First-principles data

Within HLE17, a neutral Ag-on-Pd antisite defect in Ag3 Pd1 (space group No. 194) (24-atom cell) is found to have an average DOS within approximately ±0.4 eV of the Fermi level of 0.208 states/eV per atom. The (110) surface of In1 Nb1 Ti2 (space group No. 225) (6.9 Å film) was studied in MS-PBEl, where its average DOS within approximately ±0.2 eV of the Fermi level equals 1.452 states/eV per atom. In experiments on Zn3P2 (P42/nmc), the band gap is 1.5 eV (tetragonal, direct). Within SCAN0, alpha-Zn3P2 (space group P42/nmc) is found to have a calculated largest Eg near the Fermi energy of 1.919 eV and a calculated HOMO-LUMO gap of 1.919 eV. Within r2SCAN+D3(BJ), P substituting for Si in SiCl2 (space group Pnma) (1 in 8) (remark: doubtful) is found to have a total magnetic moment per cell of 0.333 Bohr magnetons and a max. atomic spin moment ms of 0.026 Bohr magnetons. Within DFT (r2SCAN), Ba substituting for Sr in SrRuIr2Ga4 (space group R-3m) (1 in 4) is found to have an average DOS within approximately ±0.4 eV of the Fermi level of 0.389 states/eV per atom. The (11-20) surface of Pb3Sn2S2Se3 (space group R3m) (8.4 Å film) was studied in DFT-LDA (remark: doubtful: it includes the strain energy of another functional's geometry), where its surface energy per unit area equals 0.40 J m-2. Within DFT (PBEsol), the (100) surface of MoCo2Pt (space group I-4m2) (3.7 Å film) (remark: doubtful: this method may have relaxed the cell to another structure than the given one) is found to have a magnetization M of 0.50 μB per atom. Within DFT (r2SCAN), a neutral As-on-Al antisite defect (site 2 of 2) in Al4 As7 Ga3 (space group No. 146) (28-atom cell, from the pure elements) is found to have a defect formation enthalpy ΔHf of 2.75 eV. Co6 Fe1 Ni1 Pd1 (space group No. 8) was studied in DFT (r2SCAN), where its average distance between Pd and its 12 nearest neighbours equals 2.578 Å and its average distance between Ni and its 12 nearest neighbours equals 2.523 Å. ordered Hf₀.₅Zr₀.₅O₂ (space group No. 141) was studied in DFT (r2SCAN), where its lattice parameter a equals 5.063 Å and its c lattice constant equals 10.12 Å. zirconium orthogermanate (ZrGeO₄) (space group No. 14) was studied in DFT (r2SCAN), where its hole conductivity effective mass (directional harmonic mean) equals 1.929 m_0. The (110) surface of Al3 V2 (space group No. 83) (8.5 Å film) was studied in DFT (r2SCAN), where its WF equals 4.05 eV. Within DFT (PBEsol), the (001) surface of A15 Fe (space group Pm-3n) (11.6 Å film) is found to have an average DOS within approximately ±0.2 eV of the Fermi level of 1.165 states/eV per atom, a spin polarisation of the electronic states near the Fermi level of 20.16 % and a max. atomic spin moment ms of 2.895 Bohr magnetons. Within MVS, the (100) surface of Ir1 Sr1 Ta1 (space group No. 129) (9.0 Å film) is found to have a WF of 3.23 eV. Within DFT (r2SCAN), a substitutional P impurity at the Si site (site 1 of 3) in Fe4 Si3 Ti1 (space group No. 123) (1 in 12) is found to have a calculated HOMO-LUMO gap of 0.000 eV. Within DFT (r2SCAN), the (100) surface of scandium orthoaluminate perovskite (5.2 Å film) is found to have a surface energy per unit area of 1.77 J m-2.